formula; space group; functional; net moment [μB/atom]
PdTe2; P-3m1; DFT (r2SCAN); 0.00
Ca2Pd2Sb; Fdd2; DFT (r2SCAN); 0.00
La2YTaO5Se2; Cmcm; DFT (r2SCAN); 0.00
Ni3Ga3Si4; Im-3m; DFT (r2SCAN); 0.00